DFT results

With r²SCAN, we obtain for orthorhombic SrO2 [Immm] a mean Bader basin volume V_Bader of Sr of 16.8 Å³ and a mean Bader basin volume V_Bader of O of 14.4 Å³.